Computed values

| Compound | Symmetry | Functional | Formation energy per atom [eV/atom] |
|---|---|---|---|
| Sn6SiS8 | #216 | rVV10 | -0.52 |